First-principles data

r2SCAN+rVV10 gives the reaction P-O + H2 → P-H + H-O of one molecule with one P-O bond in Si28B6P4O75 glass (a borophosphosilicate with Si, B and P in the atomic proportions 14:3:2) (at one 1.56 Å bond picked as typical, with the attacked P bonded to 4 O, and the leaving O to 1 P and 1 Si at an angle of 147° to the bond) (remark: barely checked against measurements; the glass is a bond-switching model; probably about 0.2 eV too low, to judge by coupled cluster on molecules; the highest of 2 saddles; the H passes by way of another atom; a higher saddle may lie on the way) a transition-state energy relative to the gas-phase molecule and pristine glass of 2.18 eV and an activation energy relative to the molecule's lowest-energy state next to the bond of 2.30 eV.